{"formula": "Ta₃NbCr₈", "sg": "P4̄m2", "xc": "DFT-PBEsol", "volume [Å^3/atom]": 13.4}
{"formula": "In₂F₃(010) surface", "sg": "C2/m", "case": "6.5 Å slab", "xc": "DFT-PBEsol", "IP [eV]": 5.18}
{"formula": "CaBi₂TiO₆", "sg": "R3", "case": "Hf at the Bi position (3-fold site), site fraction 1/6", "xc": "DFT (LDA)", "remark": "doubtful: it includes the strain energy of another functional's geometry", "substitutional energy [eV]": -4.86}
{"formula": "Sc₃GaO₆", "sg": "R3̄", "case": "Pb at the Sc position, site fraction 1/12", "xc": "DFT-r2SCAN", "substitutional energy [eV]": 8.24}
{"formula": "WRh₅", "sg": "P6̄2m", "xc": "DFT-PBEsol", "volume [Å^3/atom]": 13.8}
{"formula": "CrMoRu₆", "sg": "P6̄m2", "xc": "DFT-PBEsol", "electronic density of states near the Fermi level (within about 0.4 eV) [states/eV per atom]": 1.024, "G_VRH [GPa]": 178.2, "Young's modulus (Voigt–Reuss–Hill average) [GPa]": 452.3, "maximum zone-centre vibrational frequency of the computational cell [cm-1]": 246.7, "mixing enthalpy with respect to P63/mmc CrRu₃ and P63/mmc MoRu₃ [meV per atom]": 16.10, "Poisson's ratio (Voigt–Reuss–Hill average)": 0.269}
{"formula": "SiSn(001) surface", "sg": "I2₁3", "case": "H-terminated 7.1 Å slab", "xc": "DFT-r2SCAN", "centre-to-centre vertical distance between the film's highest and lowest atoms other than hydrogen [Å]": 5.308, "closest contact distance among atoms other than hydrogen [Å]": 2.367}
{"formula": "L10 VRh", "xc": "rev-vdW-DF2", "calculated band gap E_g [eV]": 0.00}
{"formula": "Ti₈CN₄", "sg": "R3̄m", "case": "Bi at the Ti position (3-fold site), site fraction 1/16", "xc": "DFT-PBEsol", "cell length a [Å]": 5.946, "c lattice constant [Å]": 15.14, "avg. dopant–NN distance (3 neighbors) [Å]": 2.744, "lattice volume change on a per-atom basis [%]": 4.054}
{"formula": "SnWSe₄", "sg": "P2/m", "xc": "rSCAN", "electronic density of states near the Fermi level (within about 0.4 eV) [states/eV per atom]": 0.422}
{"formula": "InGa₃Se₃S", "sg": "R3m", "xc": "TPSSh", "calculated width of the largest electronic gap close to E_F [eV]": 1.554, "calculated energy of the lowest unoccupied state relative to the highest occupied state [eV]": 1.554}
{"formula": "Zr₂TiIn", "sg": "P4/mmm", "case": "neutral Ti monovacancy, cell size N_atoms = 32", "xc": "DFT-PBEsol", "electronic density of states near the Fermi level (within about 0.4 eV) [states/eV per atom]": 1.103}
{"formula": "Fe₂PtPdNi₂(101) surface", "sg": "P4/mmm", "case": "10.2 Å slab", "xc": "HISS", "remark": "doubtful: the cells may be in different spin or electronic states, so their differences needn't come from the stated change", "net spin moment [μ_B/atom]": 1.49}
{"formula": "Lu₅Si₃", "sg": "P6₃/mcm", "case": "neutral Lu monovacancy (8-fold site), Lu-rich limit, 32-atom supercell", "xc": "DFT-r2SCAN", "E_form [eV]": 2.33}
{"formula": "AuInBi", "sg": "R3̄m", "xc": "BEEF-vdW", "remark": "doubtful: it includes the strain energy of another functional's geometry", "formation enthalpy [eV atom⁻¹]": -0.04}
{"formula": "Sr₆Zn₅Al(100) surface", "sg": "Cmmm", "case": "8.1 Å slab", "xc": "DFT-r2SCAN", "workfunction [eV]": 2.82}
{"formula": "Ta₃MoSi₂", "sg": "Fmm2", "case": "neutral Si-on-Mo antisite defect, pure-element reservoirs, 36-atom supercell", "xc": "DFT-HSE06", "remark": "doubtful: it includes the strain energy of another functional's geometry", "E_form [eV]": 1.73}
{"formula": "Sc2Cu2In", "sg": "P4/mbm", "case": "(101) surface, 12.3 Å film", "xc": "HISS", "remark": "doubtful: it includes the strain energy of another functional's geometry", "surface energy per unit area [J m⁻²]": 1.49}
{"formula": "Ba5Mg4Ga", "case": "(110) film, about 9 Å thick ({110} on the underlying cubic axes), with Al for the outermost Ga", "xc": "HSEsol", "workfunction [eV]": 2.60}
{"formula": "Sr2PdAuIn4", "sg": "Amm2", "case": "(010) surface, 11.4 Å film", "xc": "DFT-HSE06", "workfunction [eV]": 3.53}
{"formula": "Zr₆PdSn₂", "sg": "P31m", "xc": "DFT-r2SCAN", "cell length a [Å]": 8.016, "c lattice constant [Å]": 3.573}
{"formula": "KIrF6", "sg": "R-3m", "xc": "DFT-r2SCAN", "net spin moment [μ_B/atom]": 0.25}
{"formula": "alpha-Pa", "case": "Y at a substitutional site, site fraction 1/32", "xc": "PET-MAD-S 1.6 (machine-learned potential)", "substitutional energy [eV]": -0.30}
{"formula": "GaAlB₂P₄(010) surface", "sg": "Cm", "case": "8.7 Å slab", "xc": "DFT-r2SCAN", "surface energy per unit area [J m⁻²]": 0.98}
{"formula": "Rh₂NiAl(110) surface", "sg": "Fm3̄m", "case": "10.4 Å slab", "xc": "HISS", "remark": "doubtful: it includes the strain energy of another functional's geometry", "surface energy per unit area [J m⁻²]": 1.54}
{"formula": "monoclinic Ba₂MgSi₂O₇", "case": "Sn at the Si position, site fraction 1/8", "xc": "DFT-HSE06", "cell length a [Å]": 8.481, "unit-cell edge length b [Å]": 10.87, "c lattice constant [Å]": 8.526, "avg. dopant–NN distance (4 neighbors) [Å]": 1.936, "lattice volume change on a per-atom basis [%]": 2.383}
{"formula": "Nb₂AlC MAX phase", "sg": "P6₃/mmc", "xc": "r²SCAN+SOC", "electronic density of states near the Fermi level (within about 0.4 eV) [states/eV per atom]": 0.353}
{"formula": "Mg₂CdS₂Se(010) surface", "sg": "Cmc2₁", "case": "3.6 Å slab", "xc": "DFT-HSE06", "E_vac − E_CBM [eV]": 2.81}
{"formula": "NaCuC₂(110) surface", "sg": "P4/mmm", "case": "10.5 Å slab", "xc": "HISS", "calculated lowest direct bandgap [eV]": 2.923}
{"formula": "ε-CoSi", "case": "Ag at the Si position, doped with 6.25% silver", "xc": "DFT (LDA)", "remark": "doubtful: the moment doesn't fit the electron count, so bands are partly filled on this k-mesh", "net spin magnetization integrated over the cell [μB]": 1.724, "maximum atom-resolved spin moment [μB]": 0.196}
{"formula": "Ca₅VO₆", "sg": "C2/m", "case": "neutral Ca monovacancy (site 2 of 3), cell size N_atoms = 36", "xc": "HISS", "remark": "not the ground state; doubtful", "calculated width of the largest electronic gap close to E_F [eV]": 3.584}
{"formula": "CsKPdH₄", "sg": "I4̄m2", "case": "neutral H monovacancy, cell size N_atoms = 56", "xc": "DFT-HSE06", "average outward relaxation of the first-neighbor shell around the defect [Å]": -0.043, "maximum host-atom displacement Δr_max [Å]": 0.309}